[r²SCAN] Sr2AgAu6Ga (space group C2/m, #12): unscreened free-carrier plasma energy ħω_p = 4.18 eV, minimum principal-axis bare plasma energy ħω_p,min = 3.28 eV, quasi-static Q_LSPR (−ε1/ε2) at 633 nm = 0.50, fraction of incident sunlight absorbed by an opaque specimen = 36 %, daylight transmittance of a 10 nm film = 30 %, energy width ΔE of the hyperbolic window = 0.00 eV
[r²SCAN] HfRhIn (space group Cmcm, #63): unscreened free-carrier plasma energy ħω_p = 3.18 eV, minimum principal-axis bare plasma energy ħω_p,min = 2.92 eV, lowest volume plasmon energy Ep = 13.71 eV, quasi-static Q_LSPR (−ε1/ε2) at 633 nm = 0.01, fraction of incident sunlight absorbed by an opaque specimen = 44 %, daylight transmittance of a 10 nm film = 25 %
[r²SCAN] CoNi (space group C2/m, #12): unscreened free-carrier plasma energy ħω_p = 6.91 eV, minimum principal-axis bare plasma energy ħω_p,min = 6.61 eV, quasi-static Q_LSPR (−ε1/ε2) at 633 nm = 0.46, fraction of incident sunlight absorbed by an opaque specimen = 29 %, daylight transmittance of a 10 nm film = 15 %, energy width ΔE of the hyperbolic window = 0.00 eV
[r²SCAN] ZrCd (space group P4/nmm): unscreened free-carrier plasma energy ħω_p = 4.58 eV, minimum principal-axis bare plasma energy ħω_p,min = 3.85 eV, lowest volume plasmon energy Ep = 12.87 eV, fraction of incident sunlight absorbed by an opaque specimen = 40 %, daylight transmittance of a 10 nm film = 19 %, energy width ΔE of the hyperbolic window = 0.00 eV